SiO2 on the Si3N4 substrate, N atom (bonded to 3 Si at 1.75 to 1.76 Å; 4.8 Å from the defect's centre; 5.0 Å into the amorphous Si3N4 from the other interface) at an N vacancy (charge -3; 6.2 Å into the amorphous Si3N4 from the interface) in a stack by PBEsol ΔSCF on HSE06 geometries (remark: atoms' shifts narrowly missed their lab check; one small model of the interface; not converged with the cell's size) → ΔBE(N 1s) vs. the interior mean of defect-free amorphous Si3N4 -1.04 eV, ΔE_init(N 1s) relative to the mean binding energy inside defect-free a-Si3N4 -1.01 eV, final-state shift ΔEFS(N 1s) vs. the mean line inside a-Si3N4 without the defect -0.03 eV
Si3N4 on the polar faces of GaN, N atom (bonded to 4 Si at 1.75 to 1.93 Å; 2.1 Å from the defect's centre; 4.2 Å into the amorphous Si3N4 from the interface at the N face (000-1) of GaN) at an N vacancy (charge +1; 4.0 Å into the amorphous Si3N4 from the interface at the N face (000-1) of GaN) in a stack by r2SCAN ΔSCF on HSE06 geometries (remark: atoms' shifts narrowly missed their lab check; one small model of the interface; includes this model's interface dipole) → N 1s core-level shift (CLS) from the mean binding energy inside the GaN in the absence of the defect 1.69 eV
wurtzite GaN (P63mc), Sc on Ga's site next to a vacancy of N, charge +1, atom: N with 3 Ga at 1.95 Å and 1 Sc at 2.06 Å, 2.1 Å from the defect by PBEsol ΔSCF on r2SCAN geometries (remark: such values missed their lab check) → N 1s core-level shift (CLS) referenced to the ideal bulk crystal 0.07 eV
α-cristobalite SiO2(101) with 4.9 F per nm², N atom (bonded to 2 C and Zr; one of 3 alike) of intact adsorbed Zr(NMe2)4, coverage 0.61 per nm² by r2SCAN ΔSCF on r2SCAN+rVV10 geometries (remark: not checked against measurements; at best metastable, as a reacted form is lower) → N 1s CLS (reference: N coordinated to 2 C and 1 Zr in a free Zr(NMe2)4 molecule) 0.69 eV, initial-state contribution to the N 1s core-level shift relative to N bonded to 2 C and Zr in gas-phase Zr(NMe2)4 1.24 eV, final-state (screening) part of the N 1s shift relative to N bonded to 2 C and Zr in gaseous Zr(NMe2)4 -0.55 eV
bare GaAs(110), N atom (bonded to 2 C and Si, and to Ga of the surface) of intact adsorbed SiH(NMe2)3, coverage 0.74 per nm² by r2SCAN ΔSCF on r2SCAN+rVV10 geometries (remark: not checked against measurements) → EB(N 1s) − EB(N 1s, N bonded to 2 C and Si in gas-phase SiH(NMe2)3) 0.59 eV, N 1s XPS binding energy shift due to initial-state effects, relative to N attached to 2 C and Si in 3DMAS vapor 2.64 eV, final-state (screening) part of the N 1s shift relative to N bonded to 2 C and Si in gaseous SiH(NMe2)3 -2.05 eV
clean β-Si3N4(0001) surface, N atom (in C8H21N2Si; bonded to 2 C and Si, and to Si of the surface) of reacted SiH2(NEt2)2 (split into C8H21N2Si (on N and Si) and H (on Si)), coverage 0.67 per nm² by r2SCAN ΔSCF on r2SCAN+rVV10 geometries (remark: not checked against measurements; the surface is metastable, as it has a lower form; other products may be lower) → N 1s core-level shift (CLS) vs. N bonded to 2 C and Si in gas-phase BDEAS 2.37 eV, initial-state part of the N 1s shift (relative to N bonded to 2 C and Si in gaseous SiH2(NEt2)2) 3.82 eV, final-state (screening) part of the N 1s shift (relative to N bonded to 2 C and Si in gaseous SiH2(NEt2)2) -1.45 eV
hexagonal BN, complex formed by a Mg dopant on a B site and a N antisite on the B site (Mg_B–N_B), at the measured lattice, charge +1, atom: N with 2 B at 1.37 to 1.39 Å and 1 Mg at 1.88 Å, 1.6 Å from the defect by r2SCAN ΔSCF (remark: such values missed their lab check) → N 1s core-level shift (CLS) referenced to the ideal bulk crystal -1.82 eV, N 1s BE shift due to initial-state effects, relative to the perfect lattice -1.77 eV, screening contribution to the N 1s binding-energy shift with respect to the pristine crystal -0.05 eV
surface-hydroxylated m-HfO2(-111) (2.3 OH_t and 2.3 OH_br per nm²), N atom (in C2CoNO3; bonded to O and Co) of the adsorbed product of the step Co(CO)3(NO) → Co(CO)2(NO)* + CO, coverage 0.76 per nm² by HSE06 ΔSCF on r2SCAN+rVV10 geometries (remark: not checked against measurements; the product may have lower forms; less sure, as electrons probably drifted into a level that the hole pulls down) → N 1s core-level shift with respect to the N atom bound to O and Co in gaseous Co(CO)3(NO) -1.88 eV
pseudomorphic Al0.25Ga0.75N on GaN(0001), N atom (bonded to 3 Ga at 1.87 to 2.00 Å and 1 Al at 1.94 Å; 3.2 Å from the defect's centre; 1.0 Å into the Al0.25Ga0.75N from the interface at the Ga face (0001) of GaN) at an N vacancy (charge +3; 1.6 Å into the GaN from the interface at the Ga face (0001) of GaN) in a stack by HSE06 ΔSCF (remark: atoms' shifts narrowly missed their lab check; one small model of the interface; the alloy is an ordered stand-in; includes this model's interface dipole) → N 1s core-level shift (CLS) from the mean binding energy inside the GaN in the absence of the defect 1.41 eV
pristine molybdenum (110) substrate, N atom (bonded to 2 C and Mo, and to Mo of the surface; one of 3 alike) of intact adsorbed Mo(NMe2)4, coverage 0.89 per nm² by PBEsol ΔSCF on r2SCAN+rVV10 geometries (remark: not checked against measurements; partly dissociated, with a bond stretched by over 18%) → core-level N 1s binding-energy shift (relative to N bonded to 2 C and Mo in gaseous Mo(NMe2)4, after adding the adsorbate-free surface's work function) 0.15 eV
AlN, complex formed by a Ga dopant on an Al site and a Ge dopant on an Al site (Ga_Al–Ge_Al), charge +1, atom: N with 1 Ge at 1.88 Å, 2 Al at 1.91 Å and 1 Ga at 1.98 Å, 1.9 Å from the defect by HSE06 ΔSCF on r2SCAN geometries (remark: such values missed their lab check) → N 1s core-level shift (CLS) referenced to the ideal bulk crystal 1.25 eV
clean C54-TiSi2(001), N atom (bonded to 2 C and W, and to Ti of the surface) of intact adsorbed W(NtBu)2(NMe2)2, coverage 0.64 per nm² by RPBE ΔSCF on r2SCAN+rVV10 geometries (remark: not checked against measurements; the thin slab distorts; the surface is metastable, as it has a lower form; partly dissociated, with a bond stretched by over 18%; a bond of the surface opens) → core-level N 1s binding-energy shift (relative to N bonded to 2 C and W in gaseous W(NtBu)2(NMe2)2, after adding the adsorbate-free surface's work function) -1.62 eV